First-principles data

compound  space group  case  functional  remark  result  measured
As4Se3Te3  Cm  -1% biaxial strain in the (100) plane  DFT-LDA  -  calculated band gap 0.33 eV  unstrained As2Se1.5Te1.5 (alloy, amorphous): optical gap 0.94 eV (optical absorption edge)
Nb₄Cu  Fmmm  -  PET-OMat-S (machine-learned potential)  -  lowest optical phonon at the zone centre (negative if imaginary) 66.19 cm⁻¹  -
Sc4HfTiIn6  I4/mmm  +0.75% biaxial strain in the (001) plane  r²SCAN  -  spin polarisation near the Fermi level 18.13 %; largest spin moment on one atom 0.942 μB  -
HgBr3  C2  -  GGA-PBEsol  without LO-TO splitting  highest zone-center phonon frequency 191 cm-1  -
CdZrSeO₆  P312  -  GGA-PBEsol  without LO-TO splitting  highest zone-center phonon frequency 671 cm-1  -
Sr₂Au₂NiO₂Se₂  I4/mmm  -  GGA-PBEsol  -  density of states within about 0.2 eV of the Fermi level 0.587 states/eV per atom; spin polarisation near the Fermi level -43.14 %  -
NiPd₃Si₈  Pm3̄m  -  DFT-LDA  -  formation energy -0.32 eV/atom  -
famatinite-type Cu₃AsSe₄  -  +4.5% shear deformation between [110] and [001]  DFT-LDA  -  density of states within about 0.2 eV of the Fermi level 0.345 states/eV per atom; energy relative to the unstrained cell 4.688 meV/atom; shear stress 1.562 GPa  -